Ge3SeS2 (space group Ima2); OFR2 (remark: doubtful: it includes the strain energy of another functional's geometry); energy of mixing from GeS and GeSe in the Amm2 structure: 2.383 meV/atom